[r2SCAN+rVV10] amorphous InGaZnO4 with 6.9 OH groups/nm², surface O atom (bonded to Zn and Ga, and to Ta of the adsorbate; 0.5 Å below the adsorbate-free surface's top heavy atom) beside the adsorbed product of the step O-H* + O-Ta(NMe2)4* → (O)2Ta(NMe2)3* + HNMe2 (earlier: Ta(NMe2)5 binds at O-H and loses NMe2 as HNMe2), adsorbate coverage of 0.86 per nm² (remark: one small patch, and a learned potential made the glass; the surface is metastable, as it has a lower form; the product may have lower forms): bonded O–Zn distance = 1.94 Å, bonded O–Ga distance = 2.02 Å, bond length between surface O and adsorbate Ta = 2.02 Å